an orthorhombic MgScNi(001) slab (Cmcm) (3.8-Å-thick slab) was studied in HSE, where its work function equals 3.51 eV.
Within GGA-PBEsol, a (100) thin film of LaCoNiAs2 (thickness ~8 Å, Ce replacing the outermost La atoms) is found to have a work function of 4.19 eV.
Within r²SCAN, a C14 Laves phase ScTc2(10-10) slab (4.5-Å-thick slab) is found to have a work function of 3.69 eV.
Within HSE, a (010) thin film of VRh5 (thickness ~11 Å, Ru replacing the outermost Rh atoms) is found to have a work function of 4.60 eV.
Within r²SCAN, a triclinic RuP3(001) slab (P-1) (3.6-Å-thick slab) is found to have a work function of 5.18 eV.
Within vdW-DF3-opt1, a (100) thin film of Sc2Te (around 8 Å in thickness) is found to have a work function of 3.73 eV.
a hexagonal tungsten dinitride(11-20) slab (P6422) (12.6-Å-thick slab) was studied in HSE, where its work function equals 5.42 eV.
Within GGA-PBEsol, the (110) surface of Zr4Ru (I4/m) (11.0 Å film) is found to have a work function of 3.65 eV.
The (11-20) surface of MgScPd4Sn2 (R-3m) (6.8 Å film) was studied in HSE, where its work function equals 4.28 eV.
Within r²SCAN, a tetragonal Ta3VW2(110) slab (P4/mmm) (9.0-Å-thick slab) is found to have a work function of 4.88 eV.
The (110) surface of Ti4Ta2C5 (C2/m) (13.3 Å film) was studied in GGA-PBEsol, where its work function equals 3.08 eV.
The (110) surface of TaMoNiAl (F-43m) (8.7 Å film) was studied in HISS, where its work function equals 4.51 eV.
A (100) film of LaRhPdP2 (about 8 Å thick (on the ordered crystal's own axes), with Y for the outermost La) was studied in WC, where its work function equals 4.30 eV.
Within HSE, a tetragonal Mo5Al3(001) slab (I4/mcm) (8.8-Å-thick slab) is found to have a work function of 4.35 eV.
Within r2SCAN+rVV10, a tetragonal Ta8Cr(110) slab (I4/mmm) (13.8-Å-thick slab) is found to have a work function of 4.96 eV.
The (100) surface of Zr3SiO (Cmcm) (3.5 Å film) was studied in GGA-PBEsol, where its work function equals 3.36 eV.
Within r2SCAN+D3(BJ), a monoclinic Zr3TiMo2N6(100) slab (C2/m) (15.5-Å-thick slab) is found to have a work function of 4.04 eV.
Within rev-vdW-DF2, an orthorhombic YPtAg(010) slab (Cmcm) (19.0-Å-thick slab) is found to have a work function of 2.87 eV.
a tetragonal Y3AgZn2(110) slab (P4/mmm) (10.0-Å-thick slab) was studied in rMS-RPBEl, where its work function equals 3.27 eV.
a tetragonal Sc3Ru2Al(110) slab (P4/mmm) (9.1-Å-thick slab) was studied in HSE, where its work function equals 3.95 eV.
Within GGA-PBEsol, a trigonal RhPd2In6(11-20) slab (P-3m1) (6.7-Å-thick slab) is found to have a work function of 4.36 eV.
a hexagonal Nb2GaN(10-10) slab (P63/mmc) (10.8-Å-thick slab) was studied in r²SCAN, where its work function equals 4.08 eV.
a rhombohedral PtPd2Te6(10-10) slab (R-3) (8.1-Å-thick slab) was studied in DFT-LDA, where its work function equals 5.09 eV.
a tetragonal CoPtCu2(110) slab (P4mm) (3.8-Å-thick slab) was studied in HSE, where its work function equals 4.96 eV.